DFT results

compound	symmetry	functional	remark	energy of formation [eV/atom]
ZrIr₂Si	#63	PET-MAD-S 1.6 (machine-learned potential)	-	-1.0
Fe₅Co₂Ni₅	#12	HSE06	doubtful: it includes the strain energy of another functional's geometry	-0.1
ScCuGa₂	#63	PET-OMAD-S (machine-learned potential)	-	-0.5
Bi3SbS2Se4	Pm	HSE06+D3(BJ)	-	-0.4
ordered InP₀.₇₅As₀.₂₅	#160	r²SCAN	-	-0.4
SrSc₄Zn₅	#123	PET-OMat-S (machine-learned potential)	-	-0.3
Ca₂AlGeAs	#11	HSE06	-	-0.8
ScNbPt₂Sn₂	#31	HSE06	doubtful: it includes the strain energy of another functional's geometry	-1.0
Ti₃Ru₃Ni₂Al₂	#38	vdW-DF2	doubtful: it includes the strain energy of another functional's geometry	-0.6
Sr₂IrN₂	#139	PET-MAD-S 1.6 (machine-learned potential)	-	-0.7
YSc2Hf3Ir6	Immm	PBEsol	-	-0.9
Ca2La2Pd2CuAg	Cm	HSE06	-	-0.6
TaMo₃ReS₁₀	#8	rVV10	-	-0.9
In₂Al₃Ga₃Te₄S₄	#8	r2SCAN+D3(BJ)	-	-0.6
silver tetrathioarsenate	#31	BLYP+D3	doubtful: it includes the strain energy of another functional's geometry	-0.2
SnWMoS₆	#8	LDA	doubtful: it includes the strain energy of another functional's geometry	-0.7